First-principles data

compound; case; method; remark; BE(Al 2p3/2) relative to E_vac of the surface prior to adsorption (single-line experimental calibration) [eV]
bare AlN(10-10); "surface Al atom (bonded to 3 N, and to I of the adsorbate; level with the adsorbate-free surface's top heavy atom) beside reacted SiH2I2 (split into H2ISi (on Al and N) and I (on Al)), coverage 1.08 per nm²"; HSE06 ΔSCF on r2SCAN+rVV10 geometries; "its lab check passed, but had no case like this; its calibration, in a metal, may not carry over; other products may be lower"; 78.62